Crystal & Symmetry & System & Theory & Remark & Result \\
\hline
HfO₂ on Al₂O₃ (both amorphous) & - & O atom (bonded to 4 Hf at 2.00 to 2.37 Å; 2.2 Å from the defect's centre; 2.2 Å into the amorphous HfO2 from the interface) at an O vacancy (charge 0; 0.5 Å into the amorphous HfO2 from the interface) in a stack & HSE06 & one small model of the interface & intrinsic-atomic-orbital (IAO) charge of O (ground state) -0.72 e \\
amorphous ternary oxide containing indium and zinc in a mole ratio of 1 to 5 & - & O atom (bonded to 2 In and 3 Zn; 3.66 Å from the defect) at interstitial H (charge -1; as a hydroxyl; nearest metals Zn at 2.5 Å, Zn at 2.5 Å, Zn at 2.6 Å, Zn at 2.7 Å and In at 2.9 Å) & LAK on r2SCAN geometries & such values missed their lab check; a learned potential made the glass; it may ionize in a larger cell; metals trap two of the electrons, and in HSE06 such forms are almost never as stable as charge +1; includes a lasting rearrangement of the glass & quadrupole coupling C_Q of ¹⁷O -0.92 MHz \\
gas-phase dissociative ionization e⁻ + InMe2Ph → InMe2 + Ph⁺ + 2 e⁻ & - & - & CCSD(T)//ωB97X-D3(BJ) & not checked against measurements & thermochemical threshold energy at 0 K 11.51 eV \\
monoclinic ZrO₂ & P2₁/c, No. 14 & Pt on the Zr site (PtZr), total magnetic moment 1 μB for q = -3 and 0 μB for q = -4, metastable configuration at q = -4 & HSE06 & one charge is never the lowest (negative U); it has rearranged away from the named sites & transition level above valence band (-3/-4) 4.56 eV; transition level below conduction band (-3/-4) 0.73 eV \\
Si(100)-(2×1), with one Br on each dimer atom & - & one impact of a neutral 50 eV Ar atom, incident at 30° from the normal, on a line that passes 1.73 Å from Br 2.1 Å above the top and 1.54 Å from Si 1.2 Å below the top, slab at 0 K, at the moment of the greatest force on the projectile & r2SCAN molecular dynamics & one trajectory, not a mean & force on the projectile 57.8 eV/Å; distance from the projectile to the nearest Si atom 1.43 Å; kinetic energy of the projectile 9.96 eV \\
uncovered GaAs(110) surface & - & reaction WF6 → WF5* + F* (dissociative adsorption), A = 1.35 nm² per surface cell & transition-state theory on rev-vdW-DF2//r2SCAN+rVV10 & r2SCAN+rVV10 missed its lab check on barriers & log10 of the rate constant of crossing the barrier in s⁻¹ (from the adsorbed state, 300 °C) 6.5; log10 of the rate constant of crossing the barrier in s⁻¹ (from the adsorbed state, 400 °C) 7.4 \\
polar orthorhombic (Pca21) Hf0.5Zr0.5O2 with Y on 9.38% of the cation sites and V on 9.38% of the cation sites & - & stress-free, one quasi-random Hf13Zr13Y3V3O64 cell, uniform polarization reversal through the tetragonal structure & HSE06 on r2SCAN+rVV10 geometries & not checked against measurements; the polar phase is strongly distorted & switching barrier 34.5 meV per formula unit \\
amorphous Si₃N₄ functionalized with NH₂ (4.3/nm²) and NH (4.3/nm²) & - & etch step (*N)2(*NH)SiF + HF(g) → (*N)(*NH)SiF2 + *NH (HF breaking the Si-N back bond (to *N)), at the Si atom initially bonded to one F (1.61 Å) and three N (1.70, 1.78, 1.82 Å), 1.78 Å bond cleaved, 1.16 nm² surface cell & r2SCAN+rVV10 & one patch of a glass that a learned potential made; one site of one small amorphous model; the surface is metastable, as it has a lower form & highest occupied level of the slab (before the step, relative to vacuum) -4.75 eV; lowest unoccupied level of the slab (before the step, relative to vacuum) -0.89 eV \\
amorphous In-Ga-Zn-O (In:Ga:Zn = 1:3:6) & - & H atom (neighbours Zn at 1.73 Å (which has 4 O), In at 2.03 Å (5 O); nearest O at 2.66 and 2.68 Å) at an O vacancy holding one H (charge 0; as H on metal; the missing O was bonded to 3 In and 1 Zn; nearest metals Zn at 2.3 Å, In at 2.3 Å, In at 2.3 Å, In at 2.6 Å and In at 3.0 Å) & LAK on r2SCAN geometries & a learned potential made the glass; it may ionize in a larger cell; this form is never the stable one in HSE06 & net s spin on the atom (in its PAW sphere) 0.016 electrons \\
B-Nb₂O₅ & C2/c, No. 15 & Cr interstitial (Crᵢ) & r2SCAN with HSE06 band edges & a lower state may be missing; an unsure finite-size correction; such peaks were too low in GaN & emission peak if radiative (electron capture at charge +4) 1.33 eV \\
zero-bias junction of FE Hf₀.₅Zr₀.₅O₂(001) (Pca2_1) with O-terminated RuO₂(100) on both sides & - & 8 cation planes thick, ordered alloy, rutile RuO2 strained to fit the film, abrupt single-domain model, polarization counted from cubic fluorite, with 1 O added for each outermost cation at its top interface, polarized away from the top interface & TASK on r2SCAN+rVV10 geometries & the same calculation in HSE06 missed its lab check; sensitive to spin & electron barrier (interface that the polarization points away from) 4.52 eV; electron barrier (interface that the polarization points toward) 2.51 eV; hole barrier (interface that the polarization points away from) 0.82 eV; hole barrier (interface that the polarization points toward) 2.83 eV \\
Mo(NH₂)(PF₃)* dissociation to Mo(NH₂)* + PF₃* on β-Mo₂N(001) (Mo/N termination) & - & - & harmonic transition-state theory on r2SCAN+rVV10//rev-vdW-DF2 & the same calculation in rev-vdW-DF2 missed its lab check on barriers; further bonds break past the saddle & log10 of the forward rate constant in s⁻¹ (200 °C) 8.5; log10 of the forward rate constant in s⁻¹ (300 °C) 9.3; log10 of the forward rate constant in s⁻¹ (400 °C) 9.7; log10 of the backward rate constant in s⁻¹ (300 °C, per site at unit coverages) 13.0 \\
the aqueous cleavage of the Zn-O bond of Zn(OH)(H2O)2-OZn(OH)(H2O)2 (a cluster model of an oxide of In, Ga, Zn or Sn, such as IGZO or ITO) by HO2⁻ (keeping its O-O bond) & - & 3 further explicit waters, etchant at 1 mol/L, a path on which the metal first binds the new group & B3LYP-D4/C-PCM & this method missed its lab check; the metal has fewer neighbors than in many solids, so may react far more easily than its film; the metal may hold too few waters; ωB97M-V's barriers on metals are below measured ones; forms with a further bridge, which can be much lower, were left out & Gibbs energy rise at 25 °C (between the two points that set ωB97M-V's barrier) 29.7 kJ/mol \\
α-quartz SiO2 & P3221 & Hg on Si's site, charge +1, spin 3/2, about C1 symmetry, nucleus: O with 1 Si at 1.67 Å, with the most spin, mean of 2 alike & HSE06 & a lower, rearranged state exists; the ground state is unsure & principal ¹⁷O hyperfine value (smallest in size) 28.4 MHz; principal ¹⁷O hyperfine value (middle in size) 29.8 MHz; principal ¹⁷O hyperfine value (largest in size) -101 MHz; core-polarization part of the isotropic ¹⁷O hyperfine coupling 37.2 MHz \\
Au adatom on Zr(0001) & - & - & RPBE & the same calculation in r2SCAN+rVV10 missed its lab check on metal adatoms; the program warned about an electronic state; the slab's magnetism may be an artefact & adsorption energy from the free atom (negative if bound) -3.778 eV \\
amorphous In-Ga-Zn-O (In:Ga:Zn = 5:1:6) & - & O atom (bonded to 2 In and 1 Zn; 2.89 Å from the defect) at an O vacancy with one H 2.7 Å away (charge -1; as H on metal; the missing O was bonded to 1 In, 1 Ga and 1 Zn; the metals nearest to the vacant site are Ga at 1.6 Å, Zn at 1.7 Å, In at 2.3 Å, Zn at 3.2 Å and Zn at 3.7 Å) & LAK on r2SCAN geometries & such values missed their lab check; a learned potential made the glass; it may ionize in a larger cell; metals trap two of the electrons, and in HSE06 such forms are almost never as stable as charge +1 & quadrupole coupling C_Q of ¹⁷O 4.55 MHz \\